First-principles data

6H-SiC [P63mc] by MACE-MPA-0 (machine-learned potential) => energy per atom referenced to the P3m1 structure 0.20 meV per atom